{"compound": "clean (1̄11) facet of m-HfO₂", "system": "ligand transfer O* + BF3 → O-BF2* + F*, which hands F to a top Hf atom (originally bonded to 6 O), lateral cell area of 1.31 nm²", "method": "r²SCAN+rVV10", "remark": "the saddle covers only a later part of the step", "r(F-Hf) at the TS, bond formed [Å]": 1.98, "r(B-O) at the TS, bond formed [Å]": 1.34, "r(B-F) at the TS, bond broken [Å]": 2.21, "ν_imag of the transition state (lower bound) [cm-1]": 113}